Formula, System, Method, Remark, Result
C-for-Si substitution in the near-interface region of the SiO2/4H-SiC(1-100) stack, "1.3 Å from interface 1 in a-SiO2, coordinated by 4 O", HISS, one site in one model; one charge is only metastable; the same calculation in HSE06 missed its lab check, +1/0 CTL referenced to the 4H-SiC VBM -0.14 eV
interstitial C near the interface of Al2O3 on 4H-SiC(0001), "1.1 Å into the amorphous Al2O3 from interface 1, the Si face, (0001), of 4H-SiC against Al2O3, bonded to 1 Al + 2 O at charge +2, bonded to 3 Al + 1 O at charge -2", HISS, one site in one model; a metastable level in HSE06; includes a wider rearrangement of the stack; the defect moves or rebonds away from this site; not converged with the cell's size; its depth differs with its charge; the same calculation in HSE06 missed its lab check, -1/-2 CTL referenced to the 4H-SiC VBM 2.07 eV